Calculated properties

crystal & symmetry & system & method & remark & result \\
\hline
SiC & F-43m & in tension along [111], other stresses relaxed & r2SCAN & - & distance between the Si-C neighbours that the load stretches most (at 0% tensile strain) 1.886 Å; distance between the Si-C neighbours that the load stretches most (at 1% tensile strain) 1.900 Å; distance between the Si-C neighbours that the load stretches most (at 2.5% tensile strain) 1.923 Å; distance between the Si-C neighbours that the load stretches most (at 5% tensile strain) 1.966 Å; distance between the Si-C neighbours that the load stretches most (at 7.5% tensile strain) 2.015 Å; distance between the Si-C neighbours that the load stretches most (at 10% tensile strain) 2.073 Å \\
amorphous InGaZnO_x (In/Ga/Zn molar ratio 1/3/2) & - & Ga atom (neighbours O at 1.87, 1.88 and 1.89 Å; H at 1.56 Å; nearest metal Ga at 2.97 Å; 1.56 Å from the defect) at an O vacancy holding one H (charge +1; as H on metal; the missing O was bonded to 1 In, 1 Ga and 2 Zn; nearest metals Ga at 1.7 Å, Zn at 2.1 Å, Zn at 2.3 Å, In at 2.8 Å and Ga at 3.5 Å) & HSE06 ΔSCF on r2SCAN geometries & not checked against measurements; a learned potential made the glass; without the cell's charged background, about 0.2 eV higher per unit of positive charge & core-level Ga 2p binding-energy shift (relative to its element's mean in the defect-free film) 0.76 eV \\
TiB2 & P6/mmm & Ru migration by the vacancy mechanism, on Ti's site, paired with a vacancy of Ti & r2SCAN & - & Bader charge of Ru (at the transition state) 0.13 e; magnetic moment of Ru (at the transition state) 0.0 μB; relaxation volume (at the transition state) 3.6 Å³; shortest Ru-B distance (at the transition state) 2.28 Å; shortest Ru-Ti distance (at the transition state) 2.63 Å \\
In2O3 (Ia-3) with Si on 3.12% of the In sites (9.5×10²⁰ cm⁻³) & - & periodic array of neutral dopants, site beside 6 O, at the undoped r2SCAN lattice, site symmetry -3, no spin-orbit coupling & TASK on r2SCAN geometries & not checked against measurements; another form is close in energy, and other methods may prefer it & number of free electrons per dopant 1 \\